Simulation summary

| formula | symmetry | theory | mass of bromine liberated in step 1 relative to initial sample mass [%] |
|---|---|---|---|
| TaTeBr₃ | P2/c, monoclinic | r²SCAN+D4 | 7.3 |
| Mg₂ZrBr₆ | P3m1, trigonal | r²SCAN+rVV10 | 12.9 |